HSE06 gives Mg$_{3}$BeC$_{2}$ in Pn$\bar{3}$m, cubic a hole mass (harmonic mean over directions) of 0.375 m_e.
r2SCAN+rVV10 gives Mn$_{2}$ZrGe$_{2}$ in I4/mmm, tetragonal a net moment of 0.98 μB/atom.
HSE06 predicts that a thin (0001)-oriented layer of VCo$_{3}$ (~14 Å thick, outermost Co replaced by Ni) has a density of states within about 0.2 eV of the Fermi level of 0.432 states/eV per atom.
r2SCAN gives a neutral v$_{\mathrm{Au}}$ center in Ta$_{4}$AuSiC$_{2}$ in P$\bar{6}$m2, hexagonal (simulation box of 32 atoms) a density of states within about 0.4 eV of the Fermi level of 0.428 states/eV per atom.
N12 predicts that Sn substituting for In (next to 3 P and 1 Sb) in In2GaP2Sb in Cm (1 in 12) (remark: doubtful) has a substitution energy of 0.82 eV.
PBEsol predicts that NiRu2Cu2Al5 in Cm has an energy of formation of -0.34 eV/atom.
PBEsol predicts that Pd$_{3}$AuP$_{8}$ in R$\bar{3}$, rhombohedral has a density of states within about 0.4 eV of the Fermi level of 0.358 states/eV per atom.
MACE-MPA-0 (machine-learned potential) gives a neutral Zr vacancy in HfZrAl4 in F-43m (24-atom cell, from the pure elements) a defect formation energy of 2.97 eV.
PBEsol gives a neutral Ru$_{\mathrm{V}}$ center (next to 8 V) in V$_{7}$Ru in Im$\bar{3}$m, cubic (simulation box of 32 atoms) a density of states within about 0.4 eV of the Fermi level of 1.153 states/eV per atom.
r2SCAN+D3(BJ)-ATM predicts that the (101) surface of ZrTiPd in P4/mmm, tetragonal (12.2 Å thick film) has a density of states within about 0.2 eV of the Fermi level of 0.898 states/eV per atom.
r2SCAN gives the (001) surface of MgZrCo in Cmcm, orthorhombic (11.9 Å thick film) a calculated band gap of 0.00 eV.
DD-RSH-CAM predicts that a neutral Te$_{\mathrm{Ti}}$ center in Na$_{2}$TiTeO$_{6}$ in R$\bar{3}$, rhombohedral (simulation box of 40 atoms) has a calculated widest gap near the Fermi level of 2.838 eV and a calculated gap between filled and empty levels of 2.838 eV.
HSE06 predicts that the (100) surface of Sr$_{2}$In$_{3}$ in Fdd2, orthorhombic (5.6 Å thick film) (remark: doubtful: it includes the strain energy of another functional's geometry) has a surface energy of 0.64 J/m2.
vdW-DF-cx predicts that a neutral P vacancy in MgMnVP2O8F2 in P-1 (30-atom cell, from the pure elements) (remark: doubtful: it includes the strain energy of another functional's geometry) has a defect formation energy of 5.54 eV.
LDA gives HfZr$_{3}$Al$_{2}$C$_{2}$ in P3m1, trigonal a density of states within about 0.4 eV of the Fermi level of 0.392 states/eV per atom.
PBEsol gives Mg substituting for Ti (next to 8 Mn) in Ti4Mn3Fe in P4/mmm (1 in 16) a substitution energy of 2.05 eV.